Task: estimate the ωB97M-V/SMD//B3LYP-D4 result for the second intermediate in the aqueous cleavage of the Sb-O bond of Sb(OH)2-OSb(OH)2 (a cluster model of the native oxide of a III-V compound of Sb) by water (3 further explicit waters, in pure water, associative path; at this point: adduct).
Answer: Sb-O Wiberg bond order (bond to the leaving group) 0.44, intrinsic atomic orbital charge on the central Sb 1.56 e and intrinsic atomic orbital charge on the leaving O -1.02 e

Q: What does ωB97M-V/SMD//B3LYP-D4 give for the second intermediate in the aqueous cleavage of the Sb-O bond of Sb(OH)2-OSb(OH)2 (a cluster model of the native oxide of a III-V compound of Sb) by HF (3 further explicit waters, etchant at 1 mol/L, associative path; at this point: adduct)?
A: The Sb-O Wiberg bond order (bond to the leaving group) is 0.32, the intrinsic atomic orbital charge on the central Sb is 1.66 e, the intrinsic atomic orbital charge on the leaving O is -0.87 e and the Sb-F Wiberg bond order (new bond) is 0.45.

Q: What does ωB97M-V/SMD//B3LYP-D4 give for the first transition state in the aqueous cleavage of the Sb-O bond of Sb(OH)2-OSb(OH)2 (a cluster model of the native oxide of a III-V compound of Sb) by HCl (3 further explicit waters, etchant at 1 mol/L, its parts already together, associative path; at this point: Sb-Cl forms and H transfer)?
A: The Sb-O Wiberg bond order (bond to the leaving group) is 0.59, the intrinsic atomic orbital charge on the central Sb is 1.59 e, the intrinsic atomic orbital charge on the leaving O is -0.90 e and the Sb-Cl Wiberg bond order (forming bond) is 0.20.